Simulation summary

non-crystalline In-Zn oxide of metal composition In:Zn = 2:1, O atom (bonded to 3 In and 2 Zn; 3.88 Å from the defect) at interstitial H (charge -1; as a hydroxyl; nearest metals In at 2.5 Å, In at 2.8 Å, In at 2.8 Å, In at 3.1 Å and In at 3.4 Å) | LAK on r²SCAN geometries (remark: such values missed their lab check; a learned potential made the glass; metals trap two of the electrons, and in HSE06 such forms are almost never as stable as charge +1; includes a lasting rearrangement of the glass) | ¹⁷O QCC (C_Q): -0.68 MHz
SiO2 on Si(001) under 1.5% biaxial compression, Si atom (bonded to 4 O at 1.59 to 1.63 Å; 5.4 Å into the amorphous SiO2 from the interface) in a stack | r²SCAN ΔSCF on HSE06 geometries (remark: atoms' shifts narrowly missed their lab check; one small model of the interface; the frozen core made Si's shifts 12% too large in test molecules; includes this model's interface dipole) | ΔE_B(Si 2p) referenced to the average line position inside the silicon: 4.44 eV
gas-phase protolysis MoH2Cp2 + HCOOH → MoH(HCOO)Cp2 + H2 | PBE0-D3(BJ)//ωB97X-D3(BJ) (remark: the same calculation in ωB97M-V missed its lab check on activation energies) | enthalpy of the singlet transition state relative to the separated reactants at 298 K: 137.9 kJ mol⁻¹
methylated amorphous SiO2 (a model of SiOCH), with 2.8 Si-CH3 and 1.4 OH per nm², reaction O-H* + HBpin → O-B(pin)* + H2 (HBpin = pinacolborane), 1.45 nm² cell, gas at 10 Pa | transition-state theory on HSE06-D3(BJ)//r²SCAN+rVV10 (remark: not checked against measurements; one patch of a glass that a learned potential made; the slab may have a lower form) | Arrhenius desorption energy E_des of the gaseous product, T = 250 °C: 0.01 eV | log10 of the desorption rate constant of the gaseous product in s⁻¹ at 250 °C: 11.7
NiO (100) surface, no adsorbates, reaction NiCl2(NMe3)2* + 2 H* (on O) → Ni vacancy holding 2 H + NiCl2(NMe3)2(g) at a top Ni atom (originally bonded to 5 O), cell area 1.38 nm² | r²SCAN+rVV10 (remark: not checked against measurements) | etch product desorption energy: 2.07 eV
beta-Si3N4 (P63/m), Y on Si's site, net spin 1 μB at charge -2 and 0 μB at charge -3, in a metastable form at charge -2 | HISS (remark: one charge is never the lowest (negative U)) | offset ΔQ of the potential energy curve minima for charge states -2 and -3: 4.04 amu^½ Å | ΔR_max between charge states -2 and -3: 0.56 Å
reaction in which peracetic acid oxidizes the Ge–Si bond of the SiGe model cluster Ge(GeH3)2(OH)–SiH3 in water, 3 extra explicit H2O, [etchant] = 1 M, multistep oxidation pathway | B3LYP-D4/C-PCM (remark: this method missed its lab check; the vibrations don't confirm a saddle; ωB97M-V's barriers for Ge and SiGe are far above those from measured etch rates) | Gibbs free energy increase at 25 °C between the two points that define the ωB97M-V barrier: 64.0 kJ mol⁻¹
Si dangling bond (backed by two Ge and one O) with added H near the interface of HfO2/SiO2 on Si0.75Ge0.25(001) strained to Si, interface 4: lower (001) face of Si0.75Ge0.25 abutting SiO2, 0.4 Å into Si0.75Ge0.25 | DFT (r2SCAN) (remark: one site in one model; a lower structure may be missing; the same calculation in HSE06 missed its lab check) | binding energy of H relative to a free H atom (positive if bound), charge state 0 before and after binding: 3.66 eV | binding energy relative to an isolated H atom (positive if bound) with the Fermi level at the valence band maximum of Si0.75Ge0.25: 3.66 eV | H binding energy E_b (free-atom reference, positive if bound, E_F at Si0.75Ge0.25 midgap): 3.66 eV | E_b vs. free H atom (E_F = E_c of Si0.75Ge0.25, > 0 if bound): 3.57 eV
Ge–Xe pair (neutral atoms, isolated), μ < 0 if Xe is δ−, lowest-energy electronic solution found | scalar-relativistic r²SCAN | dipole moment at a separation of 1.3 Å: 3.50 D | dipole moment at a separation of 1.4 Å: 3.70 D | dipole moment at a separation of 1.5 Å: 3.86 D | dipole moment at a separation of 1.6 Å: 3.97 D | dipole moment at a separation of 1.8 Å: 3.98 D | dipole moment at a separation of 2 Å: 3.78 D
adsorbed Si2Cl6 on the distorted bare c-TaN(100) surface, non-dissociative adsorption, θ = 0.65 nm⁻² | r²SCAN+rVV10 (remark: this method missed its lab check; partly dissociated, with a bond stretched by over 18%; the thin slab distorts; the surface is metastable, as it has a lower form) | adsorption energy, negative when adsorption is favourable: -5.07 eV
scandium trialuminide (Al3Sc) (Pm-3m), Mn solute, element-rich limits at μ_i = μ_i(pure element) or where a vacancy formation energy reaches zero, other compounds neglected | DFT (r2SCAN) (remark: this method missed its lab check) | equilibrium activation energy Q for diffusion via Al vacancies in the Al-rich limit, measured from its lowest-energy site: 3.23 eV | Q (V_Al mechanism, equilibrium, Sc-rich, from the most stable site): 2.06 eV
rutile tin dioxide, complex formed by Sn-site Sb and a Sn vacancy, in the q = -3 charge state | DFT (r2SCAN) (remark: such values missed their lab check) | initial-state O 1s core-level binding-energy shift relative to the perfect crystal, averaged over 2 atoms 1.4 Å from the defect center: -1.99 eV | initial-state ΔE_B(O 1s) w.r.t. perfect crystal (avg. of 2 atoms at r = 2.6 Å from defect center, lower-valued of 2 site types at this r): -2.31 eV | oxygen 1s initial-state chemical shift in binding energy, referenced to the perfect lattice and averaged over the 2 atoms in the higher-valued of 2 distinct sets lying 2.6 Å from the centre of the defect: -0.67 eV | initial-state O 1s core-level binding-energy shift relative to the perfect crystal, averaged over 2 atoms 3.4 Å from the defect center: -0.53 eV | initial-state O 1s core-level binding-energy shift relative to the perfect crystal, averaged over 2 atoms 3.6 Å from the defect center: -2.68 eV